Computed values

gaseous NbOF⁺, doublet, cation of: fluorooxoniobium / ωB97X-D3(BJ) / zero-point energy EZP: 0.130 eV
gaseous SbHCl2⁺, doublet, rearranged, cation of: dichlorohydridoantimony / ωB97X-D3(BJ) / zero-point energy EZP: 0.264 eV
gaseous Ni(CO)2(OH2), name: aquadicarbonylnickel / ωB97X-D3(BJ) / zero-point energy EZP: 1.102 eV / harmonic frequency of the softest vibrational mode: 67 cm-1 / harmonic wavenumber of the highest-frequency mode: 3947 cm-1
gaseous Hf(SiMe3)Cl3⁻, doublet, anion of: trichloro(trimethylsilyl)hafnium / ωB97X-D3(BJ) / zero-point energy EZP: 3.100 eV
gaseous RuMeF3, name: trifluoro(methyl)ruthenium / ωB97X-D3(BJ) (remark: a ground state's spin is unsure) / zero-point energy EZP: 1.166 eV / harmonic frequency of the softest vibrational mode: 66 cm-1 / harmonic wavenumber of the highest-frequency mode: 3206 cm-1
gaseous AsF⁻, doublet, anion of: arsenic monofluoride / ωB97X-D3(BJ) / zero-point energy EZP: 0.034 eV / vibrational constant ωe: 542 cm-1
gaseous HiPr-fmd, name: N,N'-diisopropylformamidine / ωB97X-D3(BJ) / zero-point energy EZP: 6.222 eV
gaseous Bi(SH)3⁻, doublet, anion of: tris(sulfanyl)bismuth / ωB97X-D3(BJ) / zero-point energy EZP: 0.707 eV / harmonic frequency of the softest vibrational mode: 36 cm-1 / harmonic wavenumber of the highest-frequency mode: 2752 cm-1
gaseous SbPhCl2, name: dichloro(phenyl)antimony / ωB97X-D3(BJ) / zero-point energy EZP: 2.554 eV
gaseous SnMe(OMe)⁻, doublet, anion of: methoxo(methyl)tin / ωB97X-D3(BJ) / zero-point energy EZP: 2.044 eV
gaseous RuH(PF3)3, name: hydridotris(trifluorophosphine)ruthenium / ωB97X-D3(BJ) / zero-point energy EZP: 1.096 eV
gaseous AsEt3, name: triethylarsine / ωB97X-D3(BJ) / zero-point energy EZP: 5.409 eV